Computed values

LAK on r²SCAN geometries predicts that an O atom (bonded to 2 In and 2 Zn; 2.73 Å from the defect) at an O vacancy holding two H (charge 0; as two H on metals; the missing O was bonded to 2 In and 2 Zn; nearest metals In at 2.1 Å, Zn at 2.2 Å, Zn at 2.4 Å, In at 2.8 Å and Zn at 3.0 Å) in In-Zn-O in the amorphous phase (In:Zn at. ratio 1:2) (remark: such values missed their lab check; a learned potential made the glass; includes a lasting rearrangement of the glass) has a nuclear quadrupole coupling constant C_Q of ¹⁷O of 1.99 MHz. r²SCAN predicts that polar orthorhombic (Pca21) HfO2 with Y on 6.25% of the cation sites and Ta on 6.25% of the cation sites ((001) film at +2% biaxial strain, one quasi-random Hf28Y2Ta2O64 cell, uniform polarization reversal with oxygen crossing the cation planes, through Pbcm) (remark: not checked against measurements) has a transition-state energy for polarization switching, relative to the initial polar state of 186.7 meV per formula unit, a relative energy of the reversed state (initial state = 0, dopants not redistributed) of 0.3 meV per formula unit and a P_sp (half the switching charge along c) of 73.7 μC/cm². transition-state theory on r²SCAN+rVV10 predicts that the reaction H2(g) + CH3* → H* + CH4(g) (exchange with a surface group; the molecule's H atom bonds to the surface group's C atom, and the rest of the molecule stays on the surface) at a surface Ga atom on otherwise clean GaAs(001)-c(4×4)α (a neighbouring As bears H, the dimer is the middle one of its block, 1.28 nm² cell) (remark: not checked against measurements) has a log10 r (r in s⁻¹ per free site), from the gas phase at 1 Torr and 400 °C of -8.6. HSE predicts that a fluorine atom occupying an oxygen lattice site adjacent to the hydrogen interstitial in quartz (SiO2) in P3221 (net spin 1 μB at charge -1 and 0 μB at charge -2) (remark: it has rearranged away from the named sites; one charge is never the lowest (negative U); the pair isn't bound at some charges) has an offset ΔQ of the potential energy curve minima for charge states -1 and -2 of 3.89 amu^½ Å and a maximum ionic displacement between the -1 and -2 charge states of 0.68 Å. GGA-PBEsol gives the band of the antisymmetric C-H stretch of CH3 bonded to O (4 modes per cell) at the reacting site after the step N-H* + SiPh(OMe)3 → N-SiPh(OMe)2* + MeOH on (0001)-oriented β-Si3N4 with 6.0 NH2 and 6.0 NH surface species per nm² (1.5 nm² cell) (remark: the product may have lower forms) a mean bond length ⟨r⟩ of the stretching bonds of 1.106 Å. r²SCAN-D4/SMD//B3LYP-D4 predicts that HF2⁻ attack on SiH3-Cl in water leading to Si–Cl cleavage (3 further explicit waters, etchant at 1 mol/L, associative path) (remark: this method missed its lab check; no saddle was found, so a constrained structure stands in for it) has a free energy of the second transition state (Si–Cl bond breaking) relative to the isolated reactants at 25 °C of -17.8 kJ mol⁻¹. TASK on r²SCAN geometries gives GaAlAs2 (P-4m2) containing 1.4×10²¹ Se atoms/cm³ in place of 6.25% of the As atoms (ordered alloy, periodic array of neutral dopants, at the undoped r2SCAN lattice, no spin-orbit coupling) (remark: not checked against measurements) a Fermi velocity relative to that of the undoped band, corrected for supercell zone folding of 0.98, an unfolded spectral weight at the Fermi wave vector k_F of 95 %, a relative Se weight in the band's Fermi-surface states of 4.4 % and a contribution of the replaced host atom to the band at the Fermi surface before doping of 2.5 %. HSE06-D3(BJ)//r²SCAN+rVV10 predicts that the etch step (*Ge)2Ge(OH)2 + H2O(g) + H2O(g) → (*Ge)Ge(OH)3 + *GeH + H2O(g) (H2O breaking the Ge-Ge back bond, with a second H2O as the proton's relay; once the site has reacted with 1 H2O) on Ge(111), with one H on each top Ge atom (1.25 nm² cell) (remark: not checked against measurements) has a total adsorption energy of the two co-adsorbed reactants (negative for exothermic adsorption) of -0.96 eV, an overall reaction energy (isolated reactants to isolated products) of 0.39 eV, a reaction energy from separated reactants to separated products at the most favorable site found of 0.31 eV, an energy of the adsorbed products relative to the separated reactants of 0.00 eV and a desorption energy E_des of the volatile product of 0.39 eV. r²SCAN ΔSCF on r²SCAN+rVV10 geometries predicts that a C atom (bonded to H and 2 C, and to Ru of the surface; one of 3 alike) of intact adsorbed Pt(MeCp)Me3 on bare RuAl(110) (coverage 1.00 per nm²) (remark: its lab check passed, but had no case like this; partly dissociated, with a bond stretched by over 18%; at best metastable, as a reacted form is lower) has a C 1s BE (vs. E_F, one-point calibration to experiment) of 283.81 eV. r²SCAN gives O interstitial near the amorphous HfO2/amorphous Al2O3 interface (4.4 Å into the amorphous HfO2 from interface 2, bonded to 1 Hf + 2 O at charge +2, bonded to 3 Hf at charge -2) (remark: one site in one model; shallow levels aren't counted) a stable charge state at the VBM of amorphous HfO2 of 0.00 e and a stable charge state at the CBM of amorphous HfO2 of -2 e. HSE predicts that a molybdenum atom occupying a tin lattice site in rutile SnO2 in P42/mnm (charge 0, spin 1, about C2h symmetry, nucleus: Sn with 6 O at 2.06 to 2.08 Å, 3.2 Å from the atom with the most spin, mean of 2 alike) (remark: the isotropic part lacks core polarization) has an isotropic ¹¹⁹Sn hyperfine coupling constant A_iso of -380 MHz and a ¹¹⁹Sn dipolar hyperfine coupling T (A∥ = a_iso + 2T) of -4.91 MHz. HSE06 on r²SCAN geometries gives selenium-doped c-BN (F-43m) (Se on 3.12% of N sites, 2.7×10²¹ Se atoms per cm³) (periodic array of neutral dopants, at the undoped r2SCAN lattice, no spin-orbit coupling) (remark: not checked against measurements; the Fermi level is uncertain) a Fermi level relative to the conduction band minimum of 0.686 eV. r²SCAN with semicore states predicts that an O atom (bonded to 2 In and 2 Ga at 1.88 to 2.45 Å) in amorphous phase of In-Ga-Zn-O with 3:2:1 cation stoichiometry (defect-free, quenched sample 4) (remark: such values missed their lab check; a learned potential made the glass) has a nuclear quadrupole coupling constant C_Q of ¹⁷O of 2.62 MHz. r²SCAN predicts that an O atom (bonded to 3 In; 3.92 Å from the defect) at interstitial H (charge -1; as H on metal; nearest metals In at 1.8 Å, In at 1.9 Å, In at 2.9 Å, In at 3.2 Å and In at 3.3 Å) in In-Ga-O in the amorphous phase (In:Ga at. ratio 3:1) (remark: such values missed their lab check; a learned potential made the glass; usually not the lowest form at this charge) has a nuclear quadrupole coupling constant C_Q of ¹⁷O of 4.85 MHz and a η_Q of 0.49. r²SCAN predicts that K migration by the vacancy mechanism in TiN in Fm-3m (on Ti's site, paired with a vacancy of Ti) has a q_Bader(K) at the transition state of 0.61 e, a local magnetic moment on K in the transition state of 0 μ_B, a defect relaxation volume in the saddle-point configuration of 14.3 Å^3, a d_min(K-N) at the TS of 2.29 Å and a d_min(K-Ti) at the TS of 2.96 Å. rev-vdW-DF2 predicts that the reaction H2O* → OH* + H* on Ru(0001) precovered with 1.3 dmpd per nm² (1.59 nm² cell, dmpd: 2,4-dimethylpentadienyl) (remark: this method missed its lab check on clean surfaces' barriers; the clean surface's cell may differ in width) has a ΔE_TS relative to the clean surface (gas-phase reference for both) of -0.08 eV. transition-state theory on RPBE with r²SCAN+rVV10's prefactor predicts that a chlorine adatom on aluminum (110) (remark: the same calculation in r2SCAN+rVV10 missed its lab check on barriers) has a hopping rate per path in the easiest direction at 25 °C of 1.5e+09 s⁻¹, a hopping rate per path in the easiest direction at 100 °C of 6.2e+09 s⁻¹, a hopping rate per path in the easiest direction at 250 °C of 3e+10 s⁻¹ and a hopping rate per path in the easiest direction at 400 °C of 7.3e+10 s⁻¹. r²SCAN gives an H atom (neighbours In at 2.02 Å (which has 4 O), In at 2.04 Å (4 O), In at 2.33 Å (5 O); nearest O at 2.53 and 2.58 Å) at an O vacancy holding one H (charge +1; as H on metal; the missing O was bonded to 4 In; nearest metals In at 2.1 Å, In at 2.3 Å, In at 2.3 Å, In at 2.5 Å and In at 3.1 Å) in amorphous phase of In-Ga-Zn-O with 3:1:1 cation stoichiometry (remark: such values missed their lab check, which had only other elements; a learned potential made the glass) a quadrupolar coupling C_Q(²H) of -0.023 MHz and a η_Q of 0.82. GGA-PBEsol gives In_i diffusion in bixbyite Sc2O3 (path: the lowest for long-range travel, charge +1) (remark: a rival form or path lies close; not checked against measurements) a migration volume ΔV_m = ∂E_m/∂P of 9.2 Å^3, a dE_m/dε for in-plane biaxial strain, (001) plane (ε > 0 in tension, min. over orientations) of -121 meV/%, a dE_m/dε for in-plane biaxial strain, (001) plane (ε > 0 in tension, max. over orientations) of -103 meV/%, a (∂E_m/∂ε)_min over orientations, uniaxial stress along [110], tension positive of -88 meV/% and a highest change in migration barrier per unit tensile strain over all orientations, uniaxial stress along [110] of -4 meV/%. r²SCAN+rVV10 gives the reaction Si-O + CH3OH → Si-OCH3 + H-O of one molecule with one Si-O bond in Si2N2O glass (at one 1.61 Å bond picked as typical, with the attacked Si bonded to 3 O and 1 N, and the leaving O to 2 Si at an angle of 114° to the bond) (remark: a learned potential made the glass) a change in zero-point energy on forming the prereaction complex from the gas-phase molecule and the empty glass of 0.17 eV. ωB97M-V/SMD//B3LYP-D4 predicts that the silicon nitride wet-etch step in which H2O cleaves the Si-N bond of the model cluster SiF3-NHSiH3 in aqueous solution (6 further explicit waters, in pure water, associative path) (remark: this method missed its lab check; no saddle was found, so a constrained structure stands in for it) has a TS3 free energy vs. free reactants (Si-N bond rupture, 25 °C) of -6.5 kJ mol⁻¹. rev-vdW-DF2 predicts that CH3OH* → CH3O* + H* on acac-precovered Rh(111) (1.9 acac/nm²) (1.57 nm² cell, acac: acetylacetonate) (remark: not checked against measurements) has a surface reaction energy ΔE, each adsorbate in its own cell of 0.18 eV. BEEF-vdW on rev-vdW-DF2 geometries gives an ordered monolayer of the carboxylic acid C11H5F17O2 (R-COOH → RCOO* + H*, R = 1H,1H,2H,2H-perfluorodecyl, H* on a surface anion) on clean rutile TiO2(110) slab (3.49 molecules per nm², 2 per cell) (remark: not checked against measurements; sensitive to the slab's thickness; protons moved, so the layer isn't quite the equation's product) an energy change per molecule on reaction of the gas with the uncoated surface (negative if energy is released) of -2.00 eV. HSE06//r²SCAN+rVV10 gives the reaction HF(g) → HF(surface, split or whole) on initially bare diamond(100), with symmetric dimers (2×1), after adsorbing 11.9 HF per nm² (1.01 nm² cell) (remark: r2SCAN+rVV10 missed its lab check on metals; r2SCAN+rVV10's magnetism here may be an artefact) an integral reaction energy at this coverage, averaged from zero coverage of -2.19 eV and a ΔE_r averaged over the coverage interval starting at 7.9 nm⁻² and ending at this coverage of -0.25 eV.